[DFT (PBEsol)] Σ3 (111)[1-10] symmetric tilt CSL boundary in CsCl-type IrAl with Al substituted by Cl, 1 solute atom per 0.62 nm² (remark: not checked against measurements): segregation energy at the most stable site, relative to a substitutional site in bulk IrAl (negative = favorable segregation) = -1.61 eV